Calculated properties

Compound  Space group  Case  Method  Remark  Result
NbSi2  P6222  interstitial C, most stable site, C next to 4 Si  r2SCAN meta-GGA  -  lowest of the three local vibrational mode energies of C (host atoms fixed) 48 meV; C vibrational energy ħω (middle of three modes, frozen host lattice) 52 meV; highest C vibrational frequency ħω in the rigid-lattice approximation 66 meV
Mo3Si  Pm-3n  C migration by the interstitial mechanism, at the highest saddle for diffusion in three dimensions, C next to 4 Mo and 1 Si  r2SCAN meta-GGA  -  energy ħω of the lower of the two C modes transverse to the diffusion path (frozen lattice) 55 meV; upper local-mode energy ħω_⊥ of carbon transverse to the path (frozen host) 108 meV
Ta5N6  P63/mcm  C trapped at a vacancy of Ta, the lowest of the inequivalent Ta sites, C next to 1 N, host N/Ta displaced off the lattice sites  r2SCAN meta-GGA  the real crystal is probably full of vacancies, unlike this ideal one  lowest of the three local vibrational mode energies of C (host atoms fixed) 67 meV; C vibrational energy ħω (middle of three modes, frozen host lattice) 89 meV; highest C vibrational frequency ħω in the rigid-lattice approximation 124 meV